Simulation summary

formula  space group  case  functional  remark  result
half-Heusler TiNiSi  -  -  LAK  -  orientationally averaged effective hole mass (harmonic average) 0.967 m0
tetragonal CaMgNH  I4$_{1}$md  -  PET-OMAD-S+D3(BJ) (machine-learned potential)  without LO-TO splitting  ω$_{max}$(Γ) 1091 cm⁻¹
RbKNb2O6  P4/mmm  +1.6% uniaxial strain along [001]  B3LYP  -  calculated smallest direct gap 3.181 eV
CdSnO2  P21/m  -  rev-vdW-DF2  -  cell parameter a 5.108 Å; cell parameter along the b axis 3.551 Å; unit-cell parameter c 7.788 Å; crystallographic density D$_{x}$ 6.295 g/cc; average nearest-neighbor distance 2.140 Å; lattice angle β of the conventional cell 100.7 deg
orthorhombic Mg$_{2}$Zn$_{2}$S$_{3}$Se  Amm2  (100) plane strained biaxially by +2%  PBEsol  -  calculated smallest direct gap 1.724 eV
tetragonal NbCo$_{2}$Pt  P4/mmm  at the lattice parameters of NbCo$_{2}$Ni  WC  -  magnetic moment 0.12 μ_B/atom
monoclinic HgZn$_{3}$S$_{3}$Te  Cm  -  Stillinger-Weber (force field)  -  incompressibility 86 GPa
GaBPAs  P3m1  -  PET-MAD-S 1.6 (machine-learned potential)  -  min. optical phonon freq. at Γ (imag. as negative) 117.5 cm⁻¹
tetragonal CuSn$_{3}$O$_{4}$  P4mm  (001) plane strained biaxially by -0.8%  PBE+D3(BJ)  -  calculated band gap E$_{g}$ 0.00 eV
CuZr  Cm  -1.2% biaxial strain in the (100) plane  PBEsol  -  near-Fermi-level density of states (DOS, window half-width ≈ 0.2 eV) 0.986 states/eV per atom; elastic strain energy 1.495 meV atom⁻¹; average in-plane stress (σ$_{xx}$ + σ$_{yy}$)/2 (tensile > 0) -1.211 GPa
tetragonal CGeSi$_{14}$  P$\bar{4}$2m  -  PET-OMAD-S (machine-learned potential)  -  enthalpy of formation 0.06 eV per atom
monoclinic RbKH$_{4}$N$_{2}$  Pm  -1.5% [100] uniaxial strain  PBEsol  -  calculated band gap E$_{g}$ 2.24 eV
orthorhombic CuTlF$_{4}$  Cmmm  at p = 1 GPa  PBEsol  -  cell parameter a 7.052 Å; cell parameter along the b axis 7.165 Å; unit-cell parameter c 3.357 Å; crystallographic density D$_{x}$ 6.734 g/cc; average nearest-neighbor distance 2.075 Å; average distance from the Tl site to its 6 nearest neighbors 2.289 Å
orthorhombic Ti$_{3}$Nb$_{2}$VN$_{6}$  Amm2  (001) plane strained biaxially by +3%, remaining dimensions unchanged  PBE  -  calculated band gap E$_{g}$ 0.00 eV
trigonal HfTi$_{4}$Se$_{10}$  P$\bar{3}$m1  at p = 3 GPa  LDA (VWN)  -  near-Fermi-level density of states (DOS, window half-width ≈ 0.4 eV) 0.316 states/eV per atom
trigonal K$_{2}$PtC$_{2}$  P$\bar{3}$m1  -  PET-OMat-S (machine-learned potential)  -  average volume per atom 24.6 A^3/atom